Simulation summary

crystal & system & method & remark & result \\
\hline
B substituting for Si at the coincidence interface of tetragonal WSi$_{2}$(110) with N-terminated TiN(111) & substituting on the most open Si site, one solute atom per 0.71 nm², matched at 4:9 surface cells, rotated by 0.2°, TiN strained by 1.2% and 0.4% & r²SCAN & not checked against measurements; an idealized interface, with no sites tried inside the TiN & E$_{seg}$ relative to a substitutional site in bulk WSi$_{2}$ (negative if bound) 0.23 eV \\
SiH(CH$_{3}$)$_{3}$* dissociation into SiH(CH$_{3}$)$_{2}$* and CH$_{3}$* on F-precovered Mo(110) (10.7 F/nm²) & 1.12 nm² cell & harmonic transition-state theory on rev-vdW-DF2 & this method missed its lab check on clean surfaces' barriers; the layer has a lower arrangement that the search missed; the layer rearranges into a higher form than its reference, and a lower one may exist; only an estimate, as no saddle converged; may be too fast, as any rise to the separated fragments isn't counted & log10 of the probability of reaction per impinging gas molecule at 300 °C, provided the layer does not block it -7.4 \\